DFT results

Q: What does r2SCAN give for regular network In-O bond near the interface of a-InGaZnO$_4$ with an a-Al$_2$O$_3$ overlayer (2.0 Å into the amorphous InGaZnO4 from interface 1, total charge 0, reaction: In-O + NH3 → In-NH2 + H-O) (remark: one path at one site in one model; the bonds that change differ from those named; an end point may not be fully relaxed; the path dips below its end; not checked against measurements)?
A: The final-state energy relative to the isolated neutral site and gas-phase NH$_3$ is 0.38 eV.